Calculated properties

PET-MAD-S 1.6 (machine-learned potential) gives RuNiGe2 (P21/m) a volume of 14.1 Å³/atom. GGA-PBE gives rhombohedral ordered Ga₀.₅Sc₀.₅N (R3m) a volume of 13.2 Å³/atom. PET-OMAD-S+D3(BJ) (machine-learned potential) gives monoclinic Ga₃AlP₂As₂ (Pm) ((001)-plane biaxial strain: +0.8%) a volume of 21.0 Å³/atom. GGA-PBE gives monoclinic PtPdSi₂ (Cc) ((010)-plane biaxial strain: +3%) a volume of 15.7 Å³/atom. GGA-PBEsol predicts that tetragonal Ba₂TiZrO₆ (P4/mmm) has a volume of 13.7 Å³/atom. r²SCAN gives trigonal ordered Cd₀.₅Zn₀.₅Se (P3m1) a volume of 25.6 Å³/atom. MACE-MPA-0+D3(BJ) (machine-learned potential) gives B2AsSb (P-4m2) (+2% biaxial strain in the (001) plane) a volume of 15.9 Å³/atom. GGA-PBE predicts that orthorhombic Pd₄Sn₂Si₃ (Amm2) has a volume of 20.2 Å³/atom.